{"formula": "GeBi3SbS7", "sg": "#156", "xc": "DFT-LDA", "effective mass of electrons [m_0]": 0.23}
{"formula": "beta-P4S5", "case": "shear strain of +1.8% between the [100] and [010] directions", "xc": "LAK", "remark": "doubtful", "effective mass of electrons [m_0]": 0.87}
{"formula": "TiHfPb2O6", "sg": "#38", "xc": "DFT (PBE)", "remark": "doubtful", "effective mass of electrons [m_0]": 0.31}
{"formula": "Ga2Al2P3As", "sg": "Cm", "xc": "DFT (PBE)", "effective mass of electrons [m_0]": 0.14}
{"formula": "Sc3Ga2N5", "sg": "C2/m", "case": "-2.25% biaxial strain in the (100) plane", "xc": "DFT (PBEsol)", "effective mass of electrons [m_0]": 0.34}
{"formula": "rutile NiF2", "sg": "#136", "case": "biaxial ε∥ = +1.6%, (001) plane", "xc": "r2SCAN meta-GGA", "effective mass of electrons [m_0]": 2.18}
{"formula": "Ca2H3PO6", "sg": "#189", "case": "uniaxial strain ε = +3.6% along [0001]", "xc": "r2SCAN meta-GGA", "effective mass of electrons [m_0]": 0.60}
{"formula": "MoSeTe", "sg": "#187", "case": "biaxial ε∥ = +0.75%, (0001) plane", "xc": "r2SCAN meta-GGA", "effective mass of electrons [m_0]": 0.68}
{"formula": "GaInS2", "sg": "#187", "xc": "r2SCAN meta-GGA", "effective mass of electrons [m_0]": 0.19}
{"formula": "Al3InP2As2", "sg": "#25", "xc": "DFT (PBE)", "effective mass of electrons [m_0]": 0.31}
{"formula": "GeSi5N8", "sg": "Pm", "case": "+3% uniaxial strain along [010]", "xc": "GFN1-xTB (tight binding)", "effective mass of electrons [m_0]": 0.85}
{"formula": "t-ZrO2", "xc": "r2SCAN meta-GGA", "effective mass of electrons [m_0]": 0.84}
{"formula": "HfY2GeO7", "sg": "#8", "xc": "r2SCAN meta-GGA", "effective mass of electrons [m_0]": 0.60}
{"formula": "Sn3GeO8", "sg": "Cmmm", "case": "-1% uniaxial strain along [001]", "xc": "DFT (PBE)", "effective mass of electrons [m_0]": 0.17}
{"formula": "Tl2Ga2SSe3", "sg": "P3m1", "xc": "r2SCAN+D3(BJ)-ATM", "effective mass of electrons [m_0]": 0.09}
{"formula": "ScIn4Al3N8", "sg": "Pm", "case": "on the lattice of ScGa4Al3N8", "xc": "DFT-LDA", "effective mass of electrons [m_0]": 0.27}